[DFT-r2SCAN] Al8P2As3Sb3 (P3m1), +1.2% uniaxial strain along [0001]: total energy per atom referenced to zero strain = 1.499 meV per atom, σ_uniaxial (tensile > 0) = 1.625 GPa
[r2SCAN+D3(BJ)] Mg₄SiGe (P4/mmm, #123), under uniaxial strain of +3% in the [100] direction, other dimensions fixed: total energy per atom referenced to zero strain = 7.202 meV per atom, σ_uniaxial (tensile > 0) = 3.574 GPa
[MACE-MPA-0 (machine-learned potential)] RuNbO₄ (Cmmm, #65), uniaxial [100] strain of +1.6%: total energy per atom referenced to zero strain = 2.300 meV per atom, σ_uniaxial (tensile > 0) = 3.912 GPa
[Tersoff (force field)] SiGe (R3̄m, #166), (0001) biaxial strain, ε = -1%: total energy per atom referenced to zero strain = 2.715 meV per atom, mean biaxial stress (tension positive) = -2.071 GPa
[DFT-PBEsol] cubic lanthanum aluminium oxide (Pm3̄m, #221), uniaxial [110] strain of +2%: total energy per atom referenced to zero strain = 4.394 meV per atom, σ_uniaxial (tensile > 0) = 6.721 GPa
[PBEsol+D3(BJ)] lutetium(III) fluoride (LuF₃) (P3̄m1, #164), [11̄00], [112̄0] shear strain component = +4.5%: total energy per atom referenced to zero strain = 5.306 meV per atom, τ = 2.882 GPa
[PET-OMAD-S (machine-learned potential)] Ti₃Ta₂Nb₃C₄ (P3m1, #156), +3.6% (0001) biaxial strain, out-of-plane dimension fixed: total energy per atom referenced to zero strain = 45.33 meV per atom, mean biaxial stress (tension positive) = 14.12 GPa
[rev-vdW-DF2] WMoS₃Se (P3m1, #156), (0001) biaxial strain, ε = -1.5%: total energy per atom referenced to zero strain = 7.247 meV per atom, mean biaxial stress (tension positive) = -4.224 GPa
[PET-OMat-S (machine-learned potential)] BaSrFeBiO₆ (F4̄3m, #216), uniaxial [110] strain of +0.5% (remark: not the ground state; doubtful): total energy per atom referenced to zero strain = 0.195 meV per atom, σ_uniaxial (tensile > 0) = 0.866 GPa
[PET-OMat-S (machine-learned potential)] FeCo₂NiB₂ (Cm, #8), [010], [100] shear strain component = +3.6%: total energy per atom referenced to zero strain = 3.846 meV per atom, τ = 3.907 GPa
[PET-OMat-S (machine-learned potential)] Ba₂YInSe₅ (Cmc2₁, #36), (001) biaxial strain, ε = +4.5%: total energy per atom referenced to zero strain = 19.69 meV per atom, mean biaxial stress (tension positive) = 2.183 GPa
[DFT-r2SCAN] wurtzite gallium monophosphide (P6₃mc, #186), (101̄0) biaxial strain, ε = +2%: total energy per atom referenced to zero strain = 9.554 meV per atom, mean biaxial stress (tension positive) = 3.682 GPa
[PET-OMat-S (machine-learned potential)] In2GaAsSb2 (Imm2), +3.6% biaxial strain in the (010) plane, other dimensions held: total energy per atom referenced to zero strain = 23.51 meV per atom, mean biaxial stress (tension positive) = 3.021 GPa
[DFT-PBEsol] MnP-type NiSi (Pnma), +1.6% biaxial strain in the (001) plane, other dimensions held: total energy per atom referenced to zero strain = 7.730 meV per atom, mean biaxial stress (tension positive) = 6.588 GPa
[rigid-ion Morse (force field)] alpha-diiron trioxide, (0001) biaxial strain, ε = +1.5%: total energy per atom referenced to zero strain = 5.261 meV per atom, mean biaxial stress (tension positive) = 5.834 GPa
[GFN1-xTB (tight binding)] Al₄SbP₃ (P4̄3m, #215), uniaxial [001] strain of +1%: total energy per atom referenced to zero strain = 0.403 meV per atom, σ_uniaxial (tensile > 0) = 0.599 GPa
[PET-OMat-S (machine-learned potential)] W2SeTe3, sheet, +3% uniaxial strain in its plane, at right angles to a shortest lattice vector: total energy per atom referenced to zero strain = 7.696 meV per atom, in-plane uniaxial stress (+ tensile, − compressive) = 2.295 N/m
[PET-OMat-S (machine-learned potential)] α-zirconium, uniaxial [112̄0] strain of -1%: total energy per atom referenced to zero strain = 0.587 meV per atom, σ_uniaxial (tensile > 0) = -0.720 GPa
[DFT-PBEsol] RuGe (Pm3̄m, #221), uniaxial [001] strain of -2.4%: total energy per atom referenced to zero strain = 9.708 meV per atom, σ_uniaxial (tensile > 0) = -9.688 GPa
[PET-MAD-S 1.6 (machine-learned potential)] RuNiAl₂ (P4/mmm, #123), (110) biaxial strain, ε = +2%: total energy per atom referenced to zero strain = 11.57 meV per atom, mean biaxial stress (tension positive) = 7.061 GPa
[EAM (force field)] WMo₆ (R3̄, #148), -3% (0001) biaxial strain, out-of-plane dimension fixed: total energy per atom referenced to zero strain = 60.64 meV per atom, mean biaxial stress (tension positive) = -22.22 GPa
[DFT-PBE] B20 ruthenium monosilicide, uniaxial [111] strain of +1.5%: total energy per atom referenced to zero strain = 3.020 meV per atom, σ_uniaxial (tensile > 0) = 4.851 GPa
[PET-OMAD-S (machine-learned potential)] w-BN (P63mc), +1.5% biaxial strain in the (0001) plane: total energy per atom referenced to zero strain = 8.245 meV per atom, mean biaxial stress (tension positive) = 14.46 GPa
[MACE-MPA-0+D3(BJ) (machine-learned potential)] MgCdZn₂O₄ (Amm2, #38), (001) biaxial strain, ε = -1.2%: total energy per atom referenced to zero strain = 1.940 meV per atom, mean biaxial stress (tension positive) = -1.914 GPa
[PET-OMat-S (machine-learned potential)] Sn₂GeSi (Pmm2, #25), +2% (001) biaxial strain, out-of-plane dimension fixed: total energy per atom referenced to zero strain = 7.666 meV per atom, mean biaxial stress (tension positive) = 2.042 GPa
[DFT-PBEsol] beta-trisilicon tetranitride (P6₃/m, #176), (101̄0) biaxial strain, ε = -0.8%: total energy per atom referenced to zero strain = 1.987 meV per atom, mean biaxial stress (tension positive) = -3.840 GPa
[optB88-vdW] Ge₄S₃Se₅ (C2, #5), (001) biaxial strain, ε = -2%: total energy per atom referenced to zero strain = 4.556 meV per atom, mean biaxial stress (tension positive) = -1.449 GPa
[PBE+D3(BJ)] Hf2ZrSe4Te2 (C2/m), +1.2% biaxial strain in the (100) plane: total energy per atom referenced to zero strain = 1.634 meV per atom, mean biaxial stress (tension positive) = 0.875 GPa
[SevenNet-l3i5 (machine-learned potential)] CoCu₅Sn₆ (R3̄, #148), (0001) biaxial strain, ε = +3%: total energy per atom referenced to zero strain = 12.29 meV per atom, mean biaxial stress (tension positive) = 3.499 GPa
[PW91] HfZrNbN₃ (P3m1, #156), uniaxial [0001] strain of +4.5% (remark: doubtful): total energy per atom referenced to zero strain = 20.45 meV per atom
[PET-OMat-S (machine-learned potential)] Y₃Sc₃FeSb₂ (Amm2, #38), uniaxial [010] strain of +1%: total energy per atom referenced to zero strain = 0.427 meV per atom, σ_uniaxial (tensile > 0) = 0.548 GPa
[MACE-MPA-0 (machine-learned potential)] rutile SnO2 (P42/mnm), +2% uniaxial strain along [100]: total energy per atom referenced to zero strain = 1.910 meV per atom, σ_uniaxial (tensile > 0) = 2.471 GPa